Q: What does HSE06 give for a neutral Sn-site vacancy in CuPd12Sn6 [R-3] (38-atom supercell)?
A: The density of states within about 0.4 eV of the Fermi level is 0.290 states/eV per atom.

Q: What does r2SCAN give for As on the Ge site (site 3 of 5) in ordered Sn0.375Ge0.3125Si0.3125 [P3m1] (1/15 substitution)?
A: The substitution energy is 0.22 eV.